Computed values

| Formula | Functional | Shortest interfacial C–Ru bond, adsorbate C to surface Ru [Å] | Longest C–C bond in the adsorbed species [Å] | Length of the longest C-H bond within the adsorbed species [Å] |
|---|---|---|---|---|
| CH2CC_ads on ruthenium (10-11) | rev-vdW-DF2 | 2.02 | 1.41 | 1.10 |